Within r2SCAN ΔSCF on r2SCAN+rVV10 geometries, a Hf atom (in C9H17HfN2; bonded to 2 N and 5 C, and to O of the surface) of reacted HfCp(NMe2)3 (split into C9H17HfN2 (on O) and C2H6N (on Sn)) on bare SnO2 rutile (110) surface (θ = 0.78 nm⁻²) (remark: its lab check passed, but had no case like this; its calibration, in a metal, may not carry over; other products may be lower; less sure for a transition metal in a compound) is found to have a Hf 4f7/2 binding energy (referenced to the vacuum level of the adsorbate-free surface, calibrated to one measured line) of 22.15 eV.

Within r2SCAN ΔSCF on r2SCAN+rVV10 geometries, a surface Hf atom (bonded to 6 O, and to N of the adsorbate; 3.1 Å below the adsorbate-free surface's top heavy atom) beside the adsorbed product of the step O-H* + O-Hf(C5H5)(NMe2)2* → (O)2Hf(C5H5)(NMe2)* + HNMe2 (earlier: HfCp(NMe2)3 binds at O-H and loses NMe2 as HNMe2) on amorphous HfO2 bearing 6.7 OH groups per square nanometer (θ = 0.84 nm⁻²) (remark: its lab check passed, but had no case like this; one small patch, and a learned potential made the glass; its calibration, in a metal, may not carry over; the product may have lower forms; less sure for a transition metal in a compound) is found to have a Hf 4f7/2 binding energy (referenced to the vacuum level of the adsorbate-free surface, calibrated to one measured line) of 20.96 eV.

Within PBEsol ΔSCF on r2SCAN+rVV10 geometries, a Hf atom (in C7H12HfNO; bonded to O, N and 5 C, and to 3 O of the surface) of the adsorbed product of the step O-Hf(C5H5)(NMe2)2* + H2O → O-Hf(C5H5)(NMe2)(OH)* + HNMe2 (earlier: HfCp(NMe2)3 binds at O-H and loses NMe2 as HNMe2) on hydroxylated hexagonal La2O3(0001), with 10.0 OH per nm² (coverage 0.83 per nm²) (remark: its lab check passed, but had no case like this; one of several forms of this termination; the surface is metastable, as it has a lower form; its calibration, in a metal, may not carry over; the product may have lower forms; a little less sure, as it converged slowly; less sure for a transition metal in a compound) is found to have a Hf 4f7/2 binding energy (referenced to the vacuum level of the adsorbate-free surface, calibrated to one measured line) of 19.42 eV.

Within PBEsol ΔSCF on r2SCAN+rVV10 geometries, a Hf atom (bonded to 4 N) of intact adsorbed Hf(NEtMe)4 on clean NiSi(010) (Pnma setting, b the shortest axis) (θ = 0.44 nm⁻²) (remark: its lab check passed, but had no case like this; the thin slab distorts; the surface is metastable, as it has a lower form; its calibration, in a metal, may not carry over; less sure for a transition metal in a compound) is found to have a Hf 4f7/2 core-level binding energy (CLBE, Fermi-level reference, aligned to one measured peak) of 16.11 eV.

A Hf atom (bonded to 10 C and 2 Cl, and to O of the surface) of intact adsorbed HfCp2Cl2 on Mo(110)-(2×1)-O (θ = 1/2, 3-fold hollow sites) (θ = 0.89 nm⁻²) was studied in RPBE ΔSCF on r2SCAN+rVV10 geometries (remark: its lab check passed, but had no case like this; its calibration, in a metal, may not carry over; less sure for a transition metal in a compound), where its Hf 4f7/2 core-level binding energy (CLBE, Fermi-level reference, aligned to one measured peak) equals 16.66 eV.

A Hf atom (bonded to 4 Cl, and to C of the surface) of intact adsorbed HfCl4 on clean 4H-SiC(11-20) surface (θ = 0.93 nm⁻²) was studied in PBEsol ΔSCF on r2SCAN+rVV10 geometries (remark: its lab check passed, but had no case like this; its calibration, in a metal, may not carry over; less sure, as electrons probably drifted into a level that the hole pulls down; less sure for a transition metal in a compound), where its Hf 4f7/2 binding energy (referenced to the vacuum level of the adsorbate-free surface, calibrated to one measured line) equals 22.20 eV.

A Hf atom (bonded to 4 F, and to 3 N of the surface) of intact adsorbed HfF4 on (111) surface of TiN with a full NH overlayer where the next nitrogen layer would lie (θ = 1.08 nm⁻²) was studied in RPBE ΔSCF on r2SCAN+rVV10 geometries (remark: its lab check passed, but had no case like this; an idealized termination; its calibration, in a metal, may not carry over; less sure for a transition metal in a compound), where its Hf 4f7/2 core-level binding energy (CLBE, Fermi-level reference, aligned to one measured peak) equals 16.10 eV.

Within RPBE ΔSCF on r2SCAN+rVV10 geometries, a Hf atom (bonded to 3 N and C, and to 3 Co and Si of the surface) of intact adsorbed HfCp(NMe2)3 on bare CoSi2(111), ending in a Si-Co-Si trilayer (coverage 0.91 per nm²) (remark: its lab check passed, but had no case like this; partly dissociated, with a bond stretched by over 18%; its calibration, in a metal, may not carry over; less sure for a transition metal in a compound) is found to have a Hf 4f7/2 core-level binding energy (CLBE, Fermi-level reference, aligned to one measured peak) of 15.81 eV.